{"compound": "Zr2HgCdS6", "space_group": "R32", "system": "-1.6% biaxial strain parallel to (0001)", "method": "DFT-LDA", "theoretical lowest direct bandgap [eV]": 1.081}
{"compound": "Mo2S3Te", "space_group": "Imm2", "method": "DFT-LDA", "directionally averaged hole effective mass (harmonic mean) [m₀]": 2.348}
{"compound": "WTiO4", "space_group": "Cmmm", "system": "+1% biaxial strain in the (010) plane", "method": "GGA-PBEsol", "V/N [Å3/atom]": 11}
{"compound": "Ti2ZrSr3O9", "space_group": "P4/mmm", "method": "GGA-PBE", "a-axis lattice constant [Å]": 4.036, "lattice parameter c [Å]": 12.01, "ρ_calc [g/cm³]": 5.040, "average nearest-neighbour interatomic distance [Å]": 2.142, "minimum first-shell coordination distance d_min of O [Å]": 1.927, "maximum distance from O to its first-shell neighbors [Å]": 2.127}